First-principles data

Compound  Space group  Case  Theory  Remark  Result
RuFe<sub>2</sub>Ni(110) surface  No. 123  slab thickness = 6.3 Å  PBE  -  work function φ 4.8 eV
NaCl (sodium chloride)  -  (110) film, thickness of about 8 Å, with substitution of the outermost Na by K  PBE  -  E<sub>vac</sub> − E<sub>CBM</sub> 1.2 eV
CoAuSi2  Pmn21  (010) surface, 11.0 Å film  PBEsol  doubtful: it includes the strain energy of another functional's geometry  specific surface energy 1.5 J/m²
MgHg<sub>2</sub>STe<sub>2</sub>(11-20) surface  No. 156  slab thickness = 6.7 Å  HSE06  -  valence band maximum below the vacuum level 5.9 eV
GaAl<sub>2</sub>N<sub>3</sub>  No. 44  -  PBE+D3(BJ)  -  mean atomic volume 11 Å3/atom
TaSe<sub>2</sub> (tantalum diselenide)  No. 194  sheet, 4-layer stack  PBE+D3(BJ)  -  mean NN distance 2.597 Å; out-of-plane distance between the outermost atoms 22.44 Å; mean spacing of neighbouring layers 6.357 Å
6R-calcium disilicide(11-20) surface  -  slab thickness = 3.9 Å  RPBE  -  DOS within ~0.2 eV of E<sub>F</sub> 0.461 states/eV per atom
MgAl  -  (11-20) film, slab thickness ca. 9 Å, Miller indices {110} referred to the underlying cubic lattice  LDA  -  work function φ 3.7 eV